Computed values

r2SCAN gives Cu$_{3}$BSe$_{4}$ in I$\bar{4}$2m a shear modulus of 29 GPa and a tensile modulus of 79 GPa.